Compound, Space group, System, Functional, Result
CeSnO4, P4/mmm, -1.5% biaxial strain in the (001) plane, SevenNet-l3i5 (machine-learned potential), softest optical mode frequency at q = 0 (negative if unstable) -182.4 cm⁻¹
InAuSb2, Pmm2, -, PET-OMAD-S (machine-learned potential), G_VRH 19.09 GPa; VRH-averaged elastic modulus E 52.42 GPa; Poisson's ratio (Hill) 0.373; polycrystalline P-wave velocity 3.153 km/s; vt (polycrystal) 1.419 km/s; Debye temperature ΘD from the average sound velocity 164.5 K